First-principles data

crystal; method; remark; closest Sb···C distance to the leaving ligand in the undissociated reactant [Å]; d_max(Sb-C) to the leaving ligand in the reactant [Å]; cumulative Wiberg-Mayer bond order of the leaving ligand to the remaining fragment; QTAIM charge of the leaving ligand in the reactant [e]; bond snapping energy (electronic, unrelaxed fragments) [kJ mol⁻¹]
gas-phase reaction SbCl3(C2H4) → SbCl3 + C2H4; PBE0-D3(BJ); a ligand is only loosely held; 3.381; 3.434; 0.06; 0.03; 23